We ran HSE06 on BeSnAsP (space group Cc) and found that its calculated minimum direct band gap is 1.55 eV, its calculated Eg (with SOC) is 1.33 eV and its calculated direct band gap with SOC is 1.49 eV.
We ran r²SCAN+rVV10 on Sc6BiSb2Te3 (space group No. 12) and found that its CIE 1976 lightness is 66, its CIE a* is -1, its b* value is -1 and its chroma C* is 1.